Simulation summary

Task: estimate the DFT (r2SCAN) result for HKO₅Si₂ (#12).
Answer: static dielectric constant 6.5